First-principles data

1. Ce-alloyed polar Pca2₁ Hf₀.₅Zr₀.₅O₂ with Ce on 12.5% of cation sites, (001) film at +2% biaxial strain, one quasi-random Hf14Zr14Ce4O64 cell, lowest unconstrained path found for polarization reversal in 32 formula units: GGA-PBEsol (remark: not checked against measurements; the path passes a structure below both polar states) activation barrier for ferroelectric switching 11.4 meV per formula unit
2. La,Nb-codoped polar orthorhombic ZrO₂ (Pca2₁) with 6.25% La and 6.25% Nb on the cation sites, (001) film at +2% biaxial strain, one quasi-random Zr28La2Nb2O64 cell, uniform polarization reversal with oxygen crossing the cation planes, through Pbcm: r2SCAN+rVV10 (remark: not checked against measurements) activation barrier for ferroelectric switching 135.9 meV per formula unit, relative energy of the reversed state (initial state = 0, dopants not redistributed) 0.9 meV per formula unit, c-axis spontaneous polarization, half the polarization change on switching 72.7 μC/cm²
3. Hf₀.₅Zr₀.₅O₂, polar orthorhombic phase (Pca21), (101) film at -2% biaxial strain, one quasi-random Hf16Zr16O64 cell, uniform polarization reversal with the polar and spacer layers swapping roles: r2SCAN+rVV10 (remark: not checked against measurements) activation barrier for ferroelectric switching 47.8 meV per formula unit, c-axis spontaneous polarization, half the polarization change on switching 58.2 μC/cm², out-of-plane spontaneous polarization 42.7 μC/cm²
4. wurtzite GaN with Sr on 25% of the cation sites and Si on 25% of the cation sites, stress-free, one quasi-random Ga24Sr12Si12N48 cell, uniform polarization reversal through the layered hexagonal structure: HSE06 on r2SCAN+rVV10 geometries (remark: not checked against measurements) activation barrier for ferroelectric switching 361.0 meV per formula unit
5. polar orthorhombic (Pca21) HfO2 with Lu on 6.25% of the cation sites and compensating vacancies on 1.56% of the O sites, (111) film at -2% biaxial strain, one quasi-random Hf30Lu2O63 cell, uniform polarization reversal through the tetragonal structure: GGA-PBEsol (remark: not checked against measurements) activation barrier for ferroelectric switching 49.5 meV per formula unit, relative energy of the reversed state (initial state = 0, dopants not redistributed) 11.3 meV per formula unit, c-axis spontaneous polarization, half the polarization change on switching 53.2 μC/cm²
6. polar Pca2₁ phase of HfO₂ with 6.25 cat.% Y and compensating vacancies on 1.56% of O sites, (111) film at -3% biaxial strain, one quasi-random Hf30Y2O63 cell, uniform polarization reversal with oxygen crossing the cation planes, through Pbcm: GGA-PBEsol (remark: not checked against measurements) activation barrier for ferroelectric switching 143.6 meV per formula unit, relative energy of the reversed state (initial state = 0, dopants not redistributed) 11.2 meV per formula unit, c-axis spontaneous polarization, half the polarization change on switching 66.7 μC/cm²
7. polar Pca2₁ phase of Hf₀.₅Zr₀.₅O₂ with 6.25 cat.% Sr and compensating vacancies on 3.12% of O sites, (111) film at +2% biaxial strain, one quasi-random Hf15Zr15Sr2O62 cell, uniform polarization reversal with the polar and spacer layers swapping roles: HSE06 on r2SCAN+rVV10 geometries (remark: not checked against measurements) activation barrier for ferroelectric switching 31.8 meV per formula unit
8. polar Pca2₁ phase of ZrO₂ with 6.25 cat.% Lu and compensating vacancies on 1.56% of O sites, (111) film at +2% biaxial strain, one quasi-random Zr30Lu2O63 cell, lowest unconstrained path found for polarization reversal in 32 formula units: GGA-PBEsol (remark: not checked against measurements) activation barrier for ferroelectric switching 11.6 meV per formula unit